First-principles data

| Crystal | Symmetry | Case | Method | Remark | Average in-plane normal stress (+ tensile, − compressive) [GPa] |
|---|---|---|---|---|---|
| Ti4NiP | P4/mcc | +0.75% biaxial strain in the (100) plane | DFT-PBEsol | doubtful | 1.511 |
| AlGaIn2O6 | R3, No. 146 | +2.4% biaxial strain in the (0001) plane | DFT-PBEsol | - | 9.052 |
| cubic O3SrTi | Pm-3m, No. 221 | +3% biaxial strain in the (001) plane, other dimensions held | DFT-PBEsol | - | 11.31 |
| CdSnO3 | R32 | +3% biaxial strain in the (0001) plane, other dimensions held | DFT-PBEsol | - | 10.10 |